Simulation summary

compound	space group	case	theory	remark	formation energy [eV/atom]
Cu3 In1 O6	Cmmm, orthorhombic	-	HSE06 hybrid DFT	doubtful: it includes the strain energy of another functional's geometry	-0.63
barium digermanide (BaGe2)	P6/mmm, hexagonal	-	rMS-RPBEl	-	-0.49
Al4 Ni3 Pt9	Amm2, orthorhombic	-	r2SCAN meta-GGA	-	-0.70
Ge3 Pt2 Zr1	I4/mmm, tetragonal	-	PET-OMat-S (machine-learned potential)	-	-0.50
Ba1 Cu2 Pt3	P6/mmm, hexagonal	-	DFT (PBEsol)	-	-0.46
C2 Hf3 S2 Ti1	P-3m1, trigonal	ordering with P-3m1 symmetry, 20% of pairs unlike	DFT-LDA	doubtful: it includes the strain energy of another functional's geometry	-1.56
Hf1 S1 Te1	F-43m, cubic	-	DFT (PBEsol)	-	-1.16
Ba1 Fe1 La1 Mg2	Imma, orthorhombic	ordered, space group C2/m	SCAN+rVV10	doubtful: it includes the strain energy of another functional's geometry	0.19
Ba2SrIrS6	Fm-3m	-	DFT-LDA	doubtful: it includes the strain energy of another functional's geometry	-1.22
Sn3 Y2	Cmcm, orthorhombic	-	r2SCAN meta-GGA	-	-0.56
Mn3 Nb2 Ta1	I4/mmm, tetragonal	ordering with I4/mmm symmetry, 67% of pairs unlike	DFT (PBEsol)	-	-0.20
2H-niobium diselenide	-	-	vdW-DF3-opt2	doubtful: a label or description may not fit the structure that was computed	-0.87
Hg4 S1 Se1 Te2	Ama2, orthorhombic	-	SOGGA11	doubtful: it includes the strain energy of another functional's geometry	-0.21
Au3 Zr5	P4/mmm, tetragonal	-	DFT-LDA	-	-0.48
Zr2OsSi2	C2/m	-	HSE06 hybrid DFT	-	-0.98
Lu1 S4 Te2 Y3	P-1, triclinic	ordering with P-1 symmetry, 36% of pairs unlike	r2SCAN meta-GGA	-	-2.16
Hf1 O8 Sn3	C222, orthorhombic	-	SevenNet-l3i5+D3(BJ) (machine-learned potential)	-	-2.13
C2 Nb1 Zr1	P4/mmm, tetragonal	-	r2SCAN meta-GGA	-	-0.88
Ti2IrCo	R-3m	-	OFR2	doubtful: it includes the strain energy of another functional's geometry	-0.70
ordered HfSe2.5S0.5	Pm, monoclinic	-	GAM	doubtful: it includes the strain energy of another functional's geometry	-0.61
Sr6TaS8	Fm-3m	-	DFT-LDA	-	-2.19
Mn2Co3In	P-3m1	-	DFT (PBEsol)	-	0.06
Hg6 S5 Te1	P31m, trigonal	-	HSE06 hybrid DFT	doubtful: it includes the strain energy of another functional's geometry	-0.20
Ba2AlSnP	P21/m	-	r2SCAN meta-GGA	-	-0.91